Task: estimate the r2SCAN+rVV10 result for Cl_i in h-boron nitride in P6_3/mmc, #194.
Answer: chlorine Bader net charge at a total defect charge of +1 -0.02 e, chlorine Bader net charge at a total defect charge of 0 -0.39 e and chlorine Bader net charge at a total defect charge of -1 -0.75 e

Q: What does PBEsol (partly with r2SCAN force constants) + T-matrix and Boltzmann transport give for V_Be in wurtzite beryllium oxide (-2 charge state, 1 × 10²⁰ defects per cm³, excluding scattering by free carriers, isotropic average) (remark: the same calculation in r2SCAN missed its lab check on dopants that give free carriers; the defect's scattering is probably a little low; a lower structure may have been missed; this charge state may not be the stable one)?
A: The thermal conductivity (lattice part, 200 K) is 294 W/mK, the thermal conductivity (lattice part, 400 K) is 147 W/mK and the thermal conductivity (lattice part, 600 K) is 102 W/mK.

Task: estimate the DFT-r2SCAN result for an ordered substitutional alloy with In occupying 1/6 of the Ga sites in GaN (gallium nitride) in P6_3mc, #186 (wurtzite, charge-neutral Ga5InN6 supercell, space group P31m, uniaxial tension along [0001], other stress components relaxed).
Answer: volumetric strain at a tensile strain of 1% 0.6 %, volumetric strain at a tensile strain of 2.5% 1.5 %, volumetric strain at a tensile strain of 5% 3.2 %, volumetric strain at a tensile strain of 7.5% 5.0 %, volumetric strain at a tensile strain of 10% 6.9 % and volumetric strain at a tensile strain of 12.5% 9.2 %

Task: estimate the rev-vdW-DF2 result for an ordered monolayer of the phosphonic acid C8H19O3P (R-PO(OH)2 → RPO3H* + ½ H2, R = octyl) on clean gold (111) surface (3.43 molecules/nm², 1 per cell) (remark: this kind of calculation missed its lab check; without the herringbone reconstruction).
Answer: monolayer height, measured from the uncoated surface's highest atom to the molecules' highest atom with H omitted 9.3 angstrom